Simulation summary

r2SCAN+SOC gives O2 Pb1 V1 [R-3m, no. 166] a magnetization M of 0.45 μ_B/atom. optB88-vdW gives P2 Y1 Zr1 [R-3m, no. 166] a lowest zone-center optical phonon frequency (negative if imaginary) of 139.3 cm⁻¹. TM predicts that Ca1 Cu4 Pt1 [P-6m2, no. 187] has a D(E) averaged from about 0.2 eV below to about 0.2 eV above E_F of 0.299 states/eV per atom. BEEF-vdW predicts that Co1 Ge1 Ti1 [P6_3/mmc, no. 194] has a volume of 13.5 Å³ per atom. GGA-PBEsol predicts that Cd1 Mg2 S1 Te2 [C222, no. 21] has a lowest zone-center optical phonon frequency (negative if imaginary) of 14.39 cm⁻¹. GGA-PBEsol gives Pb3SSe2 [C2/c] a θ_D from the mean sound velocity of 212.7 K. SCAN predicts that Pd1 Rh2 Ru1 [P4/mmm, no. 123] has a D(E) averaged from about 0.2 eV below to about 0.2 eV above E_F of 1.054 states/eV per atom and an average Fermi velocity of 4.750 10⁵ m/s. HISS predicts that Mg3Nb2O8 [C2/m] (-4.5% uniaxial strain along [001]) has a calculated smallest valence-to-conduction band gap at the same k-point of 6.978 eV, an E(ε) − E(0) of 11.75 meV/atom and a longitudinal stress in uniaxial tension (+) or compression (−) of -7.019 GPa. r2SCAN+D3(BJ) predicts that barium metagermanate [R-3, no. 148] (biaxially strained by +1% in the (11-20) plane, cell otherwise fixed) has an average ε_∞ of 3.845 and an orientationally averaged refractive index in the long-wavelength limit of 1.961. Measurements on unstrained BaGeO3 (hexagonal) find a refractive index of 1.726 (at 589 nm, greatest principal value). r²SCAN gives HfTa3Ti6Ir2 [R3m] a volume of 17.0 Å³ per atom. r2SCAN+D3(BJ)-ATM predicts that Cd2 Si1 Te4 [I-42m, no. 121] has a harmonic average of the effective mass of holes over crystal directions of 0.517 m_0. GFN1-xTB (tight binding) predicts that Mo1 S3 Se3 W2 [Cm, no. 8] (remark: doubtful: it relaxed to a cell whose proportions differ from the given one's by over 8%) has an average electron effective mass of 0.77 m_0.